Calculated properties

Compound & Space group & Case & Theory & Remark & Result \\
\hline
a-HfO2 with an OH site density of 6.7 sites/nm² & - & tetrakis(dimethylamido)hafnium adsorbed on a full inhibitor layer of trimethoxy(phenyl)silane (bound by SiPh(OMe)3 + H* → SiC8H11O2* + CH4O; 2.5 per nm²), less one molecule per cell,, 1.19 nm² surface unit cell & transition-state theory on ωB97M-V//r2SCAN+rVV10 & not checked against measurements; one patch of a glass that a learned potential made; the reference layer relaxed to a lower form; with estimated vibrations & Arrhenius activation energy of molecular desorption at 250 °C 0.99 eV; base-10 logarithm of the rate constant for desorption of the intact molecule in s⁻¹ at 150 °C 7.2; base-10 logarithm of the rate constant for desorption of the intact molecule in s⁻¹ at 250 °C 9.5; base-10 logarithm of the rate constant for desorption of the intact molecule in s⁻¹ at 350 °C 11.0 \\
diamond cubic Si & Fd-3m & complex of a substitutional Pt atom and a substitutional Zn atom (PtSi–ZnSi), N↑ − N↓ equivalent to 0 μB at q = 0 and 1 μB at q = -1 & r2SCAN + one-dimensional multiphonon theory with HSE06 coupling & such values missed their lab check badly, and real capture can be far faster & direct multiphonon electron capture cross-section at room temperature, charge state 0 1.1e-15 cm² \\
C atom loss from gaseous HNC to form NH & - & parent molecule: hydrogen isocyanide & CCSD(T)//ωB97X-D3(BJ) & not checked against measurements & dissociation energy at 0 K 8.98 eV \\
gaseous (tert-butylimido)tris(ethylmethylamido)tantalum (Ta(NtBu)(NEtMe)3) & - & N atom (bonded to 2 C and Ta; one of 3 alike), isolated molecule & r2SCAN+rVV10 & - & minimum N–C bond length 1.45 Å; distance from N to its farthest bonded C neighbor 1.46 Å; r(N-Ta) 1.99 Å \\